Computed values

LaAuGa₂Al₄ (P4/mmm) by MACE-MPA-0 (machine-learned potential) -> VRH shear modulus G 45.62 GPa, Hill-averaged Young's modulus 116.9 GPa, elastic tensor component C11 142.6 GPa, elastic tensor component C12 46.30 GPa, elastic tensor component C13 73.31 GPa, elastic tensor component C33 135.1 GPa
HgZnSTe (P2) by rVV10 -> VRH shear modulus G 13.28 GPa, Hill-averaged Young's modulus 35.06 GPa, Poisson's ratio ν_H in the Hill approximation 0.320
Zr5SeO7 (R3m) by MACE-MPA-0 (machine-learned potential) (remark: doubtful: it relaxed to a cell whose proportions differ from the given one's by over 8%) -> VRH shear modulus G 46.44 GPa, Hill-averaged Young's modulus 123.4 GPa, frequency of the highest optical mode at Γ in the computed cell 473.4 1/cm, ΔH_mix relative to Zr₅O₈ (R3̄m) and Zr₅Se₈ (R3̄m) 9.257 meV atom⁻¹, Poisson's ratio ν_H in the Hill approximation 0.329, isotropic aggregate V_P 5.652 km/s
Au₃Al₃Se₅S (Cm) by r²SCAN -> VRH shear modulus G 24.08 GPa, Hill-averaged Young's modulus 64.96 GPa, ΔH_mix relative to AuAlS₂ (R3̄m) and AuAlSe₂ (R3̄m) 7.079 meV atom⁻¹, Poisson's ratio ν_H in the Hill approximation 0.349, isotropic aggregate V_P 3.902 km/s, isotropic aggregate V_S 1.879 km/s